Calculated properties

| Compound | System | Functional | Remark | Result |
|---|---|---|---|---|
| trimethylsilylated α-cristobalite SiO$_{2}$(101) (2.4 OSiMe3/nm², 2.4 OH/nm²) | band of the O-H stretch of OH bonded to Si (3 modes per cell), 1.6 nm² cell | PBEsol | such values missed their lab check in r2SCAN+rVV10; one of several forms of this termination | intensity-weighted average harmonic wavenumber 3679 1/cm |
| c-silicon | Zn-C pair ($\mathrm{Zn_{Si}}$–$\mathrm{C_{Si}}$), charge -1, Cs but nearly C3v symmetry, local vibrational mode: the 3rd highest of 3 | r²SCAN | - | harmonic vibrational frequency 529 1/cm; ω$_{harm}$ (64-site cell, 1 k-point) 535 1/cm |